Simulation summary

## FeGa$_2$La in Cmmm, #65
DFT-r2SCAN results
atomic volume: 21 Å3/atom

## CuGaS$_4$Sn in I$\bar{4}$, #82
DFT-r2SCAN results
atomic volume: 22 Å3/atom

## TlCeI4 in C2/m, monoclinic
r²SCAN+rVV10 results
atomic volume: 45 Å3/atom

## Br$_6$I$_2$PdTl in P1, #1
r²SCAN+rVV10 results
atomic volume: 36 Å3/atom